Computed values

CaSc$_2$TiO$_6$ (R$\bar{3}$) | HSE06 | computed minimum direct band gap: 5.400 eV | G$_{VRH}$: 67.09 GPa | VRH Young's modulus: 168.1 GPa | single-crystal elastic constant C11: 312.3 GPa | single-crystal elastic constant C12: 101.9 GPa | single-crystal elastic constant C13: 38.97 GPa
Na2Hf2O5 (C2/m) | PBEsol | computed minimum direct band gap: 3.515 eV
Tl$_2$CdF$_4$ (I4/mmm), at the lattice parameters of Tl$_2$ZnF$_4$ | HSE06 | computed minimum direct band gap: 4.606 eV
HgZn5Se6 (C222) | LDA | computed minimum direct band gap: 0.593 eV